Crystal, Space group, System, expt., Method, Heat of formation [eV per atom]
orthorhombic LaCu₆Ti₄Ru₄O₂₄, Pmm2, -, -, r2SCAN, -1.9
Be3N2, P63/mmc, -, "formation enthalpy = -571.1 kJ/mol (hexagonal, 298.15 K)", r2SCAN, -1.2
tetragonal Ba₂Y₂Sc₆In₄O₃, I4̄m2, -, -, r2SCAN, -1.5
orthorhombic CoOF, Pmn2₁, -, -, r2SCAN+U, -1.6
LiZn2Be2AlS6, Pna21, -, -, r2SCAN, -1.2
hexagonal CaLa₂Ga₆, P6/mmm, -, -, r2SCAN, -0.7
La2Ni2Si, Cmcm, -, -, PBEsol, -0.5
monoclinic In₂Ga₃AlAs₆, Pc, -, -, r2SCAN+rVV10, -0.4
cubic MgPdS, F4̄3m, -, -, r2SCAN, -0.5
BaPbSe2, C2/c, -, -, HSEsol, -1.4
tetragonal Ti₄Ir₂Au₂Zn, I4/mmm, -, -, r2SCAN, -0.6
monoclinic CaO₂, C2/c, -, "CaO2 (I4/mmm): formation enthalpy = -652.7 kJ/mol, or -2.255 eV/atom (298 K)", HSE06, -2.0
hexagonal Ba₃Nb₆Si₄O₂₆, P6̄2m, -, -, r2SCAN, -3.1
rhombohedral Au₃GaAl₈, R3m, -, -, r2SCAN, -0.3
trigonal MnFeSi, P3m1, -, -, r2SCAN, -0.2
triclinic HfTiV₄Mo₂O₂₀, P1, -, -, r2SCAN, -2.6
triclinic Ni₈Cr₂O₁₁, P1̄, -, -, r2SCAN+U, -1.5
orthorhombic Ag₂SiTe₂Se, Cmc2₁, -, -, r2SCAN+rVV10, -0.1
orthorhombic HgBeTe₂, Pna2₁, -, -, r2SCAN+rVV10, -0.3
cubic Ti₃O₄, Pm3̄m, -, -, r2SCAN+rVV10, -3.0
triclinic Mg₂ReN₃, P1̄, nonmagnetic calculation, -, r2SCAN, -0.7
triclinic NaGe₂₈MoTe₆Se₂₄, P1, -, -, r2SCAN, -0.2
monoclinic Cs₂BiInS₄, P2/c, -, -, r2SCAN+rVV10, -1.0
GaAlTe2, R3m, -, -, r2SCAN, -0.5
hexagonal TiB₄, P6/mmm, -, -, r2SCAN, -0.3
orthorhombic CeCoC₂, Amm2, -, -, r2SCAN, -0.3
tetragonal CsInS₂, I4/mcm, -, -, r2SCAN+rVV10, -1.2
CsTa13GaBi4, P4mm, -, -, r2SCAN, 0.0
Nb14C6NTe7Se7, P321, -, -, r2SCAN+rVV10, -0.8
triclinic PbIn₃₂Sn₈S₃₁, P1, -, -, HSEsol, -0.6
Li3Ti3Mo4Si4N16, P3m1, -, -, r2SCAN, -1.1
tetragonal Hf₃Te₂, I4/mmm, nonmagnetic calculation, -, r2SCAN+rVV10, -0.7